Q: What does r2SCAN meta-GGA give for YLaSe3 in Pnma?
A: The atomic volume is 28.0 Å³/atom.

Q: What does r2SCAN+rVV10 give for ZrGaS in P4/nmm?
A: The atomic volume is 17.8 Å³/atom.